Calculated properties

## SnAg2Au in I-4m2
LDA results
remark: doubtful: it includes the strain energy of another functional's geometry
ΔEf: -0.04 eV atom⁻¹

## alpha-Nb2C in Pnma, tantalum incorporated on the niobium sublattice (TaNb) (site 2 of 2), 1 in 16
OFR2 results
electronic DOS in a window of about ±0.4 eV centered on the Fermi energy: 0.426 states/eV per atom

## Hg8TaZr7 in C2/m, far pair
PBEsol results
remark: doubtful: the cell, or its vacuum, may be too small for this result
energy of the pair relative to the two isolated defects: -0.035 eV

## (11-20) Ni3Pt2Co2 surface in R3m, 6.5 Å film
PBEsol results
work function: 4.81 eV

## MgBa2As2 in Cmc21, rubidium incorporated on the barium sublattice (RbBa) (7-fold site), 1 in 12
PBEsol results
ΔE_sub: 2.30 eV

## (11-20) Ru2BaO6 surface in P-31m, 7.9 Å film
r2SCAN results
mean nearest-neighbour distance: 1.927 Å
slab thickness between the outermost nuclei: 7.564 Å
minimum interatomic distance: 1.708 Å

## ZnCa2O3 in Cmc21
r2SCAN results
effective mass of electrons: 0.42 m_e

## RuCo2Ni3Al6 in P2/m, (100) surface, 18.1 Å film
CHGNet 0.3.0 (machine-learned potential) results
surface energy γ: 1.17 J/m^2

## Sc3Cu3Se4S2 in Cm
HSE06 results
Hill shear modulus: 31.91 GPa
Young's modulus (Voigt–Reuss–Hill average): 83.65 GPa
energy relative to the composition-weighted average of ScCuSe2 and ScCuS2 in their P3m1 forms: 3.745 meV/atom
νH: 0.311
longitudinal wave velocity of the polycrystalline aggregate: 4.911 km/s
polycrystalline transverse sound velocity: 2.573 km/s

## (111) L1₂-ordered AgPd3 surface, 6.8 Å film
vdW-DF-cx results
remark: doubtful
electronic DOS in a window of about ±0.2 eV centered on the Fermi energy: 1.434 states/eV per atom

## (0001) SnPt3 surface in P63/mmc, 6.9 Å film
HSE12s results
electronic DOS in a window of about ±0.2 eV centered on the Fermi energy: 0.655 states/eV per atom

## In5GaSe3S3 in P3m1
TM results
remark: doubtful: it includes the strain energy of another functional's geometry
ΔEf: -0.52 eV atom⁻¹

## ordered In0.5Al0.5S in I4/mcm
HSE06 results
remark: doubtful: it includes the strain energy of another functional's geometry
ΔEf: -0.93 eV atom⁻¹

## Mg3PtPd2 in P4/mmm
MS-B86bl results
electronic DOS in a window of about ±0.2 eV centered on the Fermi energy: 0.234 states/eV per atom

## Zr3TiRh4 in P4/mmm, (110) surface, 6.6 Å film
PBEsol results
work function: 3.98 eV

## (100) MnTaTi surface in I4mm, 10.6 Å film
r2SCAN results
mean nearest-neighbour distance: 2.584 Å
slab thickness between the outermost nuclei: 9.578 Å
minimum interatomic distance: 2.485 Å

## Ga2LuCeO6 in R32
SevenNet-l3i5 (machine-learned potential) results
highest Γ-point phonon frequency of the simulation cell: 674.5 cm^-1

## Sr2Sb2O2S3 in C2/m, neutral interstitial oxygen (O_i), 27-atom cell, from the pure elements
r2SCAN results
formation enthalpy: -1.07 eV

## InNbO4 in P2/c, Ag substituting for In, 1 in 4
MS2 results
total spin moment per cell: 2 Bohr magnetons
largest atomic spin magnetic moment: 0.777 Bohr magnetons

## (100) ordered Ba0.5Ca0.5 surface in P4/nmm, 11.7 Å film
HSE06 results
work function: 2.50 eV

## ZrTe3 in P21/m, free-standing 2D crystal, 1 layer
r²SCAN+D3(BJ) results
remark: doubtful
work function: 4.98 eV

## BiInMg2 in Pmmn, mercury incorporated on the indium sublattice (HgIn), 1 in 8
HSE06 results
remark: doubtful
ΔE_sub: -0.34 eV

## Sn2Ti2TaSe10 in P3m1
r²SCAN+D3(BJ) results
electronic DOS in a window of about ±0.4 eV centered on the Fermi energy: 0.293 states/eV per atom

## CoScH3 in Cmcm, neutral interstitial hydrogen (H_i), 40-atom cell, from the pure elements
PBEsol results
formation enthalpy: 0.02 eV